A neutral Te-on-Sc antisite (next to 3 As and 3 Te) in Sc3As2Te [P63/mmc] (48-atom cell) was studied in r²SCAN, where its average outward relaxation of the first-neighbor shell around the defect equals 0.164 Å and its maximum host-atom displacement Δr_max equals 0.328 Å.

The Br(Cl) defect in Cs2SnCl2At2 [I4/mmm, no. 139] (1 in 10) was studied in r2SCAN-L, where its computed max. energy gap near EF equals 1.715 eV and its computed E_gap (HOMO-LUMO) equals 1.715 eV.

Within HSE12s, the (010) surface of Cu6Zn5Al [Cmmm] (12.6 Å film) is found to have a density of states within about 0.2 eV of the Fermi energy of 0.248 states/eV per atom.

The Au(Pt) defect in Ca3Pt6PdB2 [C2/m, no. 12] (1 in 18) was studied in HISS, where its density of states within about 0.4 eV of the Fermi energy equals 0.170 states/eV per atom.

The V(Fe)^{0} defect (next to 8 Co) in Fe3Co4 [R-3m, no. 166] (28-atom cell) was studied in PBEsol, where its average outward relaxation of the first-neighbor shell around the defect equals -0.031 Å and its maximum host-atom displacement Δr_max equals 0.047 Å.

The V(In)^{0} defect (4-fold site) in Ba2AgIn3Sn4 [P-4m2, no. 115] (30-atom cell) was studied in HSE06, where its density of states within about 0.4 eV of the Fermi energy equals 0.296 states/eV per atom.

Within HSE12, a GeSi3(001) slab [Pmmn, no. 59] (5.5 Å film, hydrogen-capped) is found to have a computed direct band gap of 3.058 eV.

Within r²SCAN, the Ge(Al) defect in Y4RhAl [F-43m, no. 216] (1 in 4) is found to have a lattice parameter a of 13.50 Å, an average distance from the dopant site to its 12 nearest neighbors of 3.269 Å and an atomic volume change ΔΩ/Ω0 of -0.510 %.

Within r²SCAN, a free-standing 2D crystal of GeBi2S4 [R-3m, no. 166] (1 layer) is found to have an ionization potential of 6.22 eV.

Within r²SCAN, a Ni2AuZn(100) slab [Pmmn, no. 59] (8.5 Å film) (remark: doubtful: the cells may differ in a second way, such as a distortion that only some of them made, so their differences needn't come from the stated change) is found to have a slab thickness d between the centres of the outermost atoms of 6.612 Å.

Within PBEsol, Zr4CN2O [Cmmm, no. 65] is found to have a longitudinal sound speed in the polycrystalline material of 7.679 km s⁻¹, a shear sound speed (polycrystalline) of 4.396 km s⁻¹ and a Debye temperature derived from elastic moduli of 633.9 K.

Within HSE06, the (11-20) surface of Hf2CN4 [P-3m1] (3.5 Å film) is found to have a computed energy gap of 2.65 eV.

Within PBEsol, the Sr(Ba)^{0} defect in Ba2SrAg6 [P-31m, no. 162] (27-atom cell) is found to have a density of states within about 0.4 eV of the Fermi energy of 0.401 states/eV per atom.

Within SOGGA, the (11-20) surface of Bi2SbTe [R-3m] (11.5 Å film) (remark: doubtful) is found to have a density of states within about 0.2 eV of the Fermi energy of 0.243 states/eV per atom.

Within HSE06, the (11-20) surface of SrMg2Pt [R3m] (6.9 Å film) (remark: doubtful: it includes the strain energy of another functional's geometry) is found to have a surface energy γ of 0.71 J/m2.

Within HSE06, the Zr(Pd)^{0} defect (site 2 of 2) in ZrPd3 [I4/mmm, no. 139] (32-atom cell, Zr-rich) (remark: doubtful: it includes the strain energy of another functional's geometry) is found to have a formation enthalpy of -0.18 eV.

Within PBEsol, Zr3Ti3Sn2Si [P-62m, no. 189] is found to have a density of states within about 0.4 eV of the Fermi energy of 0.644 states/eV per atom, a G_Hill of 69.41 GPa, a VRH-averaged elastic modulus E of 175.7 GPa, a C11 of 218.3 GPa, a C12 of 74.74 GPa and a C13 of 96.21 GPa.

Ir3Ga2Al [P4/mmm] was studied in PBEsol, where its volume equals 13.6 Å3/atom.

The W(Al) defect (4-fold site) in theta-aluminium oxide [C2/m, no. 12] (1 in 12) was studied in HSE06 (remark: doubtful: two programs disagree under PBEsol), where its maximum site-projected spin moment equals 1.525 μ_B.

Ac3La [Pm-3m, no. 221] was studied in MACE-MPA-0 (machine-learned potential), where its compression modulus equals 28 GPa.

L12 NbRu3 was studied in TM, where its density of states within about 0.4 eV of the Fermi energy equals 1.108 states/eV per atom.

η2-AlCu was studied in PBEsol, where its density of states within about 0.4 eV of the Fermi energy equals 0.213 states/eV per atom.

Within PBEsol, the Pd(Zn)^{0} defect (next to 1 Pd, 9 Zn and 2 Zr) in ZrPdZn11 [P-1, no. 2] (26-atom cell, from the pure elements) is found to have a formation enthalpy of -0.69 eV.

The V(As)^{0} defect in RuAsO4 [I41md, no. 109] (24-atom cell) was studied in r²SCAN, where its density of states within about 0.4 eV of the Fermi energy equals 0.388 states/eV per atom.